SrMgZrPt$_{2}$ [I$\bar{4}$m2, #119] by r²SCAN => formation energy -0.9 eV/atom
Sr5Bi3Br [P63/mcm] by r²SCAN+rVV10 => formation energy -1.4 eV/atom
Cm$_{2}$CF$_{2}$ [P$\bar{3}$m1, #164] by r²SCAN => formation energy -2.4 eV/atom
Ca$_{2}$Rh$_{3}$Al [R$\bar{3}$m, #166] by r²SCAN => formation energy -0.7 eV/atom
Cu$_{4}$HfSe$_{4}$ [I$\bar{4}$2m, #121] by r²SCAN => formation energy -0.6 eV/atom
C15H26O3S [P1] by r²SCAN+rVV10 => formation energy -0.2 eV/atom
V$_{5}$W$_{3}$O$_{20}$ [P$\bar{1}$, #2] by r²SCAN+U => formation energy -2.3 eV/atom
MnFe3 [I4/mmm] by r²SCAN => formation energy 0.1 eV/atom
La$_{8}$GaAl$_{2}$ [C2/m, #12] by r²SCAN => formation energy -0.3 eV/atom
CrNp8S17 [C2/m] by r²SCAN => formation energy -1.8 eV/atom
Sc$_{2}$As [Pnma, #62] by r²SCAN => formation energy -1.1 eV/atom
Ba$_{3}$NiC$_{4}$ [C2/m, #12] by r²SCAN => formation energy -0.2 eV/atom
NaCeNiF$_{6}$ [P$\bar{3}$1c, #163] by r²SCAN+U => formation energy -3.3 eV/atom
Y$_{12}$Co$_{6}$Ge [Im$\bar{3}$, #204] by r²SCAN => formation energy -0.2 eV/atom
CrB (chromium monoboride) [Cmcm, #63] by r²SCAN => formation energy -0.4 eV/atom; vs observed: formation enthalpy -75.3 kJ/mol (298.15 K)
Sc$_{4}$Sb$_{2}$AsTe [P2/m, #10] by r²SCAN => formation energy -1.3 eV/atom
Sr$_{2}$ZrTiO$_{6}$ [Fm$\bar{3}$m, #225] by r²SCAN => formation energy -3.5 eV/atom
YZrCo$_{2}$ [P4/mmm, #123] by r²SCAN => formation energy -0.2 eV/atom
Sc$_{3}$RhO [Cmcm, #63] by r²SCAN => formation energy -1.7 eV/atom
Sr$_{2}$Cu$_{4}$As$_{3}$P [P$\bar{4}$m2, #115] by r²SCAN => formation energy -0.6 eV/atom
Tl$_{2}$SrSnO$_{6}$ [R3, #146] by r²SCAN => formation energy -1.6 eV/atom
Y$_{3}$CBr$_{5}$ [P$\bar{1}$, #2] by r²SCAN+rVV10 => formation energy -1.8 eV/atom
Fr$_{4}$Cu$_{3}$F$_{10}$ [C2/m, #12] by r²SCAN => formation energy -2.4 eV/atom
CaCu$_{2}$Si [Cmcm, #63] by r²SCAN => formation energy -0.3 eV/atom